- reaction SiIN(CH3)2* → N(CH3)2* + SiI* on Si/Ti-terminated C54-TiSi2(131) (axes a < b < c): harmonic transition-state theory on RPBE//rev-vdW-DF2 (remark: the surface itself rearranges; the barrier may be far too high, as the path may not begin at the reactant's lowest pose) 300 °C reverse rate constant per site at unit coverages, log10(k/s⁻¹) 5.7
- the reaction Ir(CH2CHCH2)(CO)3* + H* → Ir(CO)3* + CH3CHCH2* on Ir(211): harmonic transition-state theory on RPBE//rev-vdW-DF2 (remark: only an estimate, as no saddle converged) 300 °C reverse rate constant per site at unit coverages, log10(k/s⁻¹) -7.4
- reaction Mo((CH3)3CN)2Cl* → Mo((CH3)3CN)2* + Cl* on Mo(110): harmonic transition-state theory on rev-vdW-DF2 (remark: this method missed its lab check on barriers; a ligand is bound by another atom than usual; the barrier may be too low, as DFT didn't follow the whole path) 300 °C reverse rate constant per site at unit coverages, log10(k/s⁻¹) 2.7
- CH3C(C)C(CH)CH2(ads) → CH3C(C)C(C)CH2(ads) + H(ads) on the Ru(10-15) surface: harmonic transition-state theory on rev-vdW-DF2 (remark: this method missed its lab check on barriers) 300 °C reverse rate constant per site at unit coverages, log10(k/s⁻¹) 5.6
- CH3C(C)CH3* → CH3C(C)CH2* + H* on the Si-terminated TaSi2(10-12) surface: harmonic transition-state theory on r2SCAN+rVV10//rev-vdW-DF2 (remark: the same calculation in rev-vdW-DF2 missed its lab check on barriers; the surface itself rearranges) 300 °C reverse rate constant per site at unit coverages, log10(k/s⁻¹) 3.9
- surface decomposition of SiClI3* to SiClI2* + I* on the Si termination of tetragonal-phase MoSi2(112): harmonic transition-state theory on optB88-vdW//rev-vdW-DF2 (remark: the same calculation in rev-vdW-DF2 missed its lab check on barriers; the saddle is mainly another motion than the bond's breaking; further bonds break past the saddle) 300 °C reverse rate constant per site at unit coverages, log10(k/s⁻¹) 9.5, log10 of the reactive sticking coefficient at 300 °C 0.0
- reaction Cu(Me-amd)* → Cu* + Me-amd* on Al-terminated θ-CuAl2(001), Me-amd: N,N'-dimethylacetamidinate: harmonic transition-state theory on r2SCAN+rVV10//rev-vdW-DF2 (remark: the same calculation in rev-vdW-DF2 missed its lab check on barriers; the surface itself rearranges; no saddle, as the path falls straight to the products) 300 °C reverse rate constant per site at unit coverages, log10(k/s⁻¹) 5.0
- N2H4(a) + F(a) → NH2NH(a) + HF(a) step on a β-Mo2N(001) slab with both Mo and N in the terminating layer: harmonic transition-state theory on rev-vdW-DF2 (remark: this method missed its lab check on barriers) 300 °C reverse rate constant per site at unit coverages, log10(k/s⁻¹) 9.7
- Zn(C2H5)2* → Zn(C2H5)* + C2H5* on Rh(111): harmonic transition-state theory on optB88-vdW//rev-vdW-DF2 (remark: the same calculation in rev-vdW-DF2 missed its lab check on barriers; it probably has a faster way to split; no saddle, as the path falls straight to the products; a reactant or product has no intact minimum) 300 °C reverse rate constant per site at unit coverages, log10(k/s⁻¹) 3.4
- the reaction AlH(CH3)2Br* → Al(CH3)2Br* + H* on Al-terminated γ-TiAl(110): harmonic transition-state theory on optB88-vdW//rev-vdW-DF2 (remark: the same calculation in rev-vdW-DF2 missed its lab check on barriers; the saddle has no imaginary mode on a rigid slab) 300 °C reverse rate constant per site at unit coverages, log10(k/s⁻¹) 7.3
- the reaction OSiO* → SiO* + O* on Al/Ir-terminated IrAl(110): harmonic transition-state theory on rev-vdW-DF2 (remark: this method missed its lab check on barriers; a pose that displaces a surface atom is lower) 300 °C reverse rate constant per site at unit coverages, log10(k/s⁻¹) 8.6
- surface decomposition of WOI2* to WOI* + I* on the Si termination of tetragonal-phase WSi2(112): harmonic transition-state theory on r2SCAN+rVV10//rev-vdW-DF2 (remark: the same calculation in rev-vdW-DF2 missed its lab check on barriers; no saddle, as the path falls straight to the products) 300 °C reverse rate constant per site at unit coverages, log10(k/s⁻¹) 6.3
- reaction ScCp2Cl* + H* → ScCpCl* + CpH* on Sc/Si-terminated ScSi(010) (axes c < a < b): harmonic transition-state theory on r2SCAN+rVV10//rev-vdW-DF2 (remark: the same calculation in rev-vdW-DF2 missed its lab check on barriers; the program warned about an electronic state; the saddle is only one stage's, and another may be higher; DFT didn't follow the whole path) 300 °C reverse rate constant per site at unit coverages, log10(k/s⁻¹) 9.0
- elementary step TaBr5(ads) + Al(ads) → TaBr4(ads) + AlBr(ads) on the Al-terminated (110) surface of Al3Ta: harmonic transition-state theory on optB88-vdW//rev-vdW-DF2 (remark: the same calculation in rev-vdW-DF2 missed its lab check on barriers; the surface itself rearranges; the saddle has no imaginary mode on a rigid slab; a lower path, on which other bonds change too, may exist; further bonds break past the saddle) 300 °C reverse rate constant per site at unit coverages, log10(k/s⁻¹) -0.6
- fragmentation of adsorbed SiI3OCH3 into CH3O and SiI3 adspecies on Si-terminated NbSi2(10-12): harmonic transition-state theory on RPBE//rev-vdW-DF2 (remark: the path may rise further; a lower path, on which other bonds change too, may exist; only an estimate, as no saddle converged; further bonds break past the saddle) 300 °C reverse rate constant per site at unit coverages, log10(k/s⁻¹) -0.1, log10 of the reactive sticking coefficient at 300 °C -13.6
- the reaction Ti(C2H5)CpCl2* + H* → TiCpCl2* + C2H6* on Al-terminated Al3Ti(110): harmonic transition-state theory on r2SCAN+rVV10//rev-vdW-DF2 (remark: the same calculation in rev-vdW-DF2 missed its lab check on barriers; may include the slab's own magnetism; the barrier may be far too high, as the path may not begin at the reactant's lowest pose; the path may not begin at the reactant's pose) 300 °C reverse rate constant per site at unit coverages, log10(k/s⁻¹) -9.2